An O atom (bonded to 1 In and 2 Ga at 1.84 to 2.11 Å) in a-In-Ga-O (cation ratio In:Ga = 1:5) (defect-free, quenched sample 1) was studied in LAK on r2SCAN geometries (remark: such values missed their lab check; a learned potential made the glass), where its C_Q(¹⁷O) equals 5.15 MHz.
Within B2GP-PLYP-D3(BJ)//ωB97X-D3(BJ), the gas-phase dissociative electron attachment e⁻ + XeF2 → XeF⁻ (as loosely held pieces) + F (remark: not checked against measurements) is found to have a 0 K thermochemical threshold energy of -1.15 eV.
wurtzite GaN with Lu on 33.3% of the cation sites ((0001) film at -1% biaxial strain, one quasi-random Ga32Lu16N48 cell, single domain) was studied in r2SCAN+rVV10 (remark: not checked against measurements), where its piezoelectric tensor component e33 equals 1.45 C/m2, its piezoelectric tensor component e31 equals -0.60 C/m2, its piezoelectric tensor component e15 equals -0.36 C/m2 and its clamped-film piezoelectric coefficient e31,f equals -1.34 C/m2.
A Ga atom (bonded to 4 O; 3.67 Å from the defect) at an O vacancy (charge +2; the missing O was bonded to 1 Ga and 2 Zn; nearest metals Ga at 1.8 Å, Zn at 2.6 Å, Zn at 3.0 Å, Zn at 3.3 Å and Zn at 3.5 Å) in non-crystalline In–Ga–Zn oxide with [In]:[Ga]:[Zn] = 1:3:6 was studied in HSE06 on r2SCAN geometries (remark: such values missed their lab check; a learned potential made the glass; includes a lasting rearrangement of the glass), where its ⁷¹Ga quadrupolar coupling constant C_Q equals -11.6 MHz.
The reaction Ru(tmm)(CO)3 → Ru(tmm)(CO)2* + CO* (Ru(tmm)(CO)3 = tricarbonyl(trimethylenemethane)ruthenium) at a full inhibitor layer of ethanol (bound by EtOH → C2H5O* + ½ H2; 5.4 per nm²) on bare cobalt(0001) (1.47 nm² cell, gas at 10 Pa) was studied in transition-state theory on rev-vdW-DF2//r2SCAN+rVV10 (remark: not checked against measurements; a spectator ligand has slipped on or left its metal; from a constrained structure, not a true saddle; the inhibitors move aside, over an unknown barrier; the product can fall back, so it assumes a further step that takes 1 s; the top may be a constrained point on the way into the layer; with estimated vibrations), where its log10 of net reaction events per site per second at 150 °C, disregarding competing reactions equals -18.9, its log10 of net reaction events per site per second at 250 °C, disregarding competing reactions equals -17.1 and its log10 of net reaction events per site per second at 350 °C, disregarding competing reactions equals -16.8.
Within HSE06 ΔSCF on r2SCAN+rVV10 geometries, a Cl atom (bonded to Zn of the surface) of reacted AlMe2Cl (split into C2H6Al (on O) and Cl (on Zn)) on hydroxyl-terminated wurtzite ZnO(0001) with bridging OH at a surface density of 5.6 nm⁻² (coverage 0.92 per nm²) (remark: not checked against measurements; the slab has an unscreened polarization field; other products may be lower) is found to have a core-level Cl 2p3/2 binding-energy shift (relative to Cl bonded to Al in gaseous AlMe2Cl) of -3.84 eV.
Within harmonic transition-state theory on r2SCAN+rVV10//rev-vdW-DF2, the MoSi2(10-11) surface reaction SiHCH3* → SiCH3* + H* (hexagonal crystal structure, Si-terminated slab) (remark: the same calculation in rev-vdW-DF2 missed its lab check on barriers; no saddle was found on the path) is found to have a log10(k1/s⁻¹), forward step, T = 200 °C of 13.0, a log10(k1/s⁻¹), forward step, T = 300 °C of 13.1, a log10(k1/s⁻¹), forward step, T = 400 °C of 13.1 and a log10 of the reverse reaction rate per site in s⁻¹ at unit coverages and 300 °C of 8.0.
Within RPBE on rescaled r2SCAN geometries, a suspended (111)-oriented film, 1.72 nm in thickness, of ZrN (space group Fm-3m, No. 225) (13 atomic layers, both faces Zr-terminated) (remark: this method missed its lab check on elements' work functions) is found to have a work function of 4.11 eV.
The reaction Si2H6(g) → Si2H5* + H* (dissociative adsorption) at the two atoms of one dimer (bare Ge and bare Ge) on biaxially strained (−3.0%) clean Ge(001)-(2×1) (2.41 nm² cell) was studied in transition-state theory on r2SCAN+rVV10 (remark: this method missed its lab check on barriers), where its log10 of the gas-surface reaction rate in s⁻¹ per free site at a reactant gas pressure of 1 Torr and 300 °C equals 1.4, its log10 of the gas-surface reaction rate in s⁻¹ per free site at a reactant gas pressure of 1 Torr and 400 °C equals 1.4, its log10 of the gas-surface reaction rate in s⁻¹ per free site at a reactant gas pressure of 1 Torr and 500 °C equals 1.5, its log10(k/s⁻¹) from the adsorbed state at 300 °C equals 8.3, its log10(k/s⁻¹) from the adsorbed state at 400 °C equals 8.9 and its log10(k/s⁻¹) from the adsorbed state at 500 °C equals 9.4.
Within PBEsol (partly with r2SCAN force constants) + T-matrix and Boltzmann transport, platinum replacing magnesium (Pt_{Mg}) in rock salt MgO (neutral, 2 unpaired electrons, 1e20 defects/cm³) (remark: the same calculation in r2SCAN missed its lab check; leaves out scattering by the defect's spin or reorientation) is found to have a 200 K lattice thermal conductivity of 50.4 W/m-K, a 400 K lattice thermal conductivity of 29.4 W/m-K and a 600 K lattice thermal conductivity of 19.7 W/m-K.
Within rev-vdW-DF2, the band of the antisymmetric deformation of CH3 bonded to O (mixed with the antisymmetric deformation of CH3 bonded to C; 2 modes per cell) at the reacting site after the step O-H* + Hf(MeCp)2Me(OMe) → O-Hf(MeCp)2(OMe)* + CH4 on SiO2(101) (α-cristobalite, 4.9 single silanols/nm²) (1.6 nm² cell) (remark: not checked against measurements; the product may have lower forms) is found to have an IR intensity per cell with the field normal to the surface of 2.7 km/mol.
Within ωB97M-V/SMD//B3LYP-D4 with no outer waters, the [SnCl6]²⁻ dianion in the aqueous phase (octahedral, singlet) is found to have a Sn IAO atomic charge of 1.26 e and a mean IAO ligand charge ⟨q(Cl)⟩ of -0.54 e.
Within PBEsol ΔSCF on r2SCAN+rVV10 geometries, a surface Rh atom (bonded to 9 Rh, and to C and Al of the adsorbate; 0.2 Å above the adsorbate-free surface's top heavy atom) beside reacted AlMe2Cl (split into CH3AlCl (on Rh) and CH3 (on Rh)) on bare Rh(111) (coverage 1.01 per nm²) (remark: its lab check passed, but had no case like this; other products may be lower) is found to have a Rh 3d5/2 core-level binding energy relative to EF (calibrated against one experimental peak) of 307.09 eV and an EB(Rh 3d5/2) − EB(substrate Rh 3d5/2) of -0.13 eV.
Within r2SCAN+rVV10//rev-vdW-DF2, HN(CH3)2 adsorbed on Mo(321) (remark: the same calculation in rev-vdW-DF2 missed its lab check on binding energies) is found to have a harmonic Gibbs free energy of adsorption at 10 Pa and 200 °C of -0.32 eV, a harmonic Gibbs free energy of adsorption at 10 Pa and 300 °C of -0.08 eV and a harmonic Gibbs free energy of adsorption at 10 Pa and 400 °C of 0.16 eV.
Within r2SCAN-D4//ωB97X-D3(BJ), dissociative ionization of gaseous Ge(GeH3)Cl3 into Ge(GeH3)Cl2 + Cl⁺ + 2 e⁻ by electron impact (remark: not checked against measurements) is found to have a 0 K thermochemical threshold energy of 16.81 eV.
Within scalar-relativistic CCSD(T), an isolated neutral He–Rh atom pair (lowest electronic state found, relative to the separate atoms) (remark: not checked against measurements) is found to have an interatomic potential at 0.3 Å of 799.7 eV, an interatomic potential at 0.35 Å of 557.6 eV, an interatomic potential at 0.4 Å of 393.7 eV, an interatomic potential at 0.45 Å of 281.7 eV, an interatomic potential at 0.5 Å of 204.7 eV and an interatomic potential at 0.6 Å of 113.0 eV.